Simulation summary

- reaction Ni(tmeda)(CH3)Cl* + H* → Ni(tmeda)Cl* + CH4* on Al-terminated NiAl(100), tmeda: tetramethylethylenediamine: harmonic transition-state theory on optB88-vdW//rev-vdW-DF2 (remark: the same calculation in rev-vdW-DF2 missed its lab check on barriers) log10 of the backward rate constant in s⁻¹ (300 °C, per site at unit coverages) -4.5
- reaction HfCp2(NH)* → HfCp2* + NH* on Hf/N-terminated HfN(100): harmonic transition-state theory on rev-vdW-DF2 (remark: this method missed its lab check on barriers; the barrier may be far too high, as the path may not begin at the reactant's lowest pose) log10 of the backward rate constant in s⁻¹ (300 °C, per site at unit coverages) 7.9